Computed values

Within DFT-PBE, Mg2ZnO3 (space group P-6m2) (-1.2% uniaxial strain along [1-100]) is found to have a softest optical mode frequency at q = 0 (negative if unstable) of 101.9 1/cm, a relative permittivity ε_r (electronic contribution, averaged over directions) of 3.544 and a direction-averaged n(0) of 1.883.
TiPdAgAl (space group F-43m) was studied in PET-MAD-S 1.6 (machine-learned potential), where its softest optical mode frequency at q = 0 (negative if unstable) equals 147.1 1/cm.
Within GFN1-xTB (tight binding), Ga4AsP3 (space group P-43m) (+2.4% uniaxial strain along [110], other dimensions held) is found to have a strain energy E_s of 4.698 meV per atom and a uniaxial stress (+ tensile, − compressive) of 2.684 GPa.
Al6PAs3Sb2 (space group Pmm2) was studied in DFT (LDA), where its V/N equals 24.0 Å^3/atom.